Relaxed structures from a DFT study of the reaction Al(C2H5)3* → Al(C2H5)2* + C2H5* on Al/Sc-terminated Al3Sc(111) precovered with 2.5 (MeCp) per nm²

They can include metastable forms and reference structures, such as a clean host or a free molecule. Learned potentials proposed many of the starting structures, and made any amorphous part.

A slab (Al84C30H35Sc28), relaxed in rev-vdW-DF2 with the first 56 atoms held:
177
Lattice="15.3199 0 0 -7.66 13.2674 0 0 0 27.5" pbc="T T F"
Sc 0 0 6
Al 7.66 0 6
Al 2.736 0.948 6
Al 10.396 0.948 6
Sc 5.471 1.895 6
Al 13.131 1.895 6
Al 0.547 2.843 6
Al 8.207 2.843 6
Al 3.283 3.791 6
Sc 10.943 3.791 6
Al -1.641 4.738 6
Al 6.019 4.738 6
Sc 1.094 5.686 6
Al 8.754 5.686 6
Al -3.83 6.634 6
Al 3.83 6.634 6
Al -1.094 7.581 6
Sc 6.566 7.581 6
Al 1.641 8.529 6
Al 9.301 8.529 6
Sc -3.283 9.477 6
Al 4.377 9.477 6
Al -0.547 10.424 6
Al 7.113 10.424 6
Al -5.471 11.372 6
Sc 2.189 11.372 6
Al -2.736 12.32 6
Al 4.924 12.32 6
Al 6.019 0.316 8.364
Al 13.678 0.316 8.364
Al 1.094 1.264 8.364
Sc 8.754 1.264 8.364
Al 3.83 2.211 8.364
Al 11.49 2.211 8.364
Sc -1.094 3.159 8.364
Al 6.566 3.159 8.364
Al 1.641 4.107 8.364
Al 9.301 4.107 8.364
Sc 4.377 5.054 8.364
Al 12.037 5.054 8.364
Al -0.547 6.002 8.364
Al 7.113 6.002 8.364
Al 2.189 6.95 8.364
Sc 9.848 6.95 8.364
Al -2.736 7.897 8.364
Al 4.924 7.897 8.364
Sc 0 8.845 8.364
Al 7.66 8.845 8.364
Al -4.924 9.793 8.364
Al 2.736 9.793 8.364
Al -2.189 10.74 8.364
Sc 5.471 10.74 8.364
Al 0.547 11.688 8.364
Al 8.207 11.688 8.364
Sc -4.377 12.636 8.364
Al 3.283 12.636 8.364
Sc 12.045 0.634 10.737
Sc 2.19 2.523 10.68
Sc 7.648 4.436 10.696
Sc -2.183 6.319 10.709
Al 5.438 6.281 10.748
Al 8.246 7.243 10.741
Sc 3.272 8.214 10.732
Al 5.997 9.188 10.748
Al 1.054 10.109 10.725
Sc 8.752 10.097 10.712
Al 3.876 11.046 10.746
Sc -1.099 12.038 10.725
Al 1.645 12.993 10.716
Al 4.37 0.648 10.835
Al -0.519 1.563 10.812
Al 7.11 1.607 10.824
Al 9.869 2.551 10.807
Al 4.918 3.466 10.84
Al 12.581 3.485 10.822
Al 0.026 4.432 10.824
Al 10.399 5.345 10.807
Al 2.73 5.361 10.839
Al 0.546 7.267 10.829
Al -4.367 8.22 10.829
Al -1.67 9.192 10.8
Al -3.834 11.036 10.795
Al 6.576 12.007 10.842
Al -6.036 12.958 10.814
Al 13.232 1.942 13.035
Sc 6.552 7.555 13.029
Sc 2.187 11.384 13.005
Al 7.774 0.01 13.08
Al 2.707 0.927 13.114
Al 10.345 0.903 13.148
Al 0.549 2.887 13.135
Al 8.289 2.852 13.057
Al -1.563 4.709 13.091
Al 3.928 6.591 13.115
Al 11.417 6.598 13.064
Al -1.119 7.694 13.058
Al 9.212 8.44 13.09
Al 1.592 8.674 13.055
Al 7.04 10.339 13.121
Al -5.47 11.437 13.072
Al -2.839 12.271 13.066
Al 3.303 3.792 13.163
Al 5.997 4.755 13.179
Al 8.749 5.709 13.177
Al 4.369 9.48 13.248
Al -0.539 10.445 13.184
Al 4.859 12.234 13.162
Sc 5.528 1.831 13.593
Sc 1.116 5.836 13.619
Sc 10.998 3.771 13.715
Sc -3.371 9.45 13.692
Sc 7.586 13.176 13.707
H 7.751 0.239 15.5
C 6.845 0.848 15.505
C 1.873 7.355 15.532
H 2.478 8.26 15.461
C 5.516 0.349 15.63
C 0.455 7.301 15.623
H 10.493 7.318 15.605
H -0.202 8.162 15.563
H -2.415 12.567 15.618
H 11.982 1.475 15.726
C -4.268 8.243 15.706
C -4.84 9.538 15.723
H 9.418 9.757 15.656
C 6.795 2.252 15.752
C 11.609 2.491 15.778
H 7.641 2.923 15.838
C 12.38 3.683 15.807
H -1.858 3.752 15.757
C 2.375 6.053 15.809
C 14.637 0.89 15.912
H 8.146 5.065 15.904
H 3.425 5.805 15.912
C 0.091 5.969 15.946
C 6.209 12.962 15.894
C 0.684 0.522 15.974
H 1.527 1.198 16.05
C 4.667 1.439 15.961
H -1.076 1.898 15.953
C 10.251 2.85 15.982
C 11.491 4.767 16.021
C -2.878 8.376 15.966
H 7.336 9.681 16.025
H 5.653 10.24 16.013
C -3.8 10.464 16.013
H -0.546 10.522 15.954
C 7.091 11.851 15.995
C -6.907 12.372 16.004
H 5.124 12.884 15.961
H 9.444 2.134 16.106
C 5.463 2.611 16.074
H 2.058 3.188 16.062
H 5.421 4.779 16.088
C 1.276 5.195 16.083
H -2.18 7.556 16.108
H 3.608 1.369 16.195
C 10.168 4.259 16.155
H -0.916 5.615 16.153
H 11.786 5.798 16.182
C -2.585 9.752 16.191
H -3.94 11.527 16.194
H -6.002 11.795 16.155
C 6.661 10.47 16.389
H 0.368 3.316 16.6
C 1.349 3.807 16.63
C 8.975 5.035 16.632
C 5.068 3.918 16.68
C -1.299 10.306 16.734
H 3.983 3.993 16.794
H 9.244 6.077 16.853
H -1.478 11.244 17.279
H -0.841 9.593 17.436
H 6.633 10.402 17.49
H 8.58 4.594 17.562
H 1.677 3.818 17.684
H 5.514 4.008 17.686
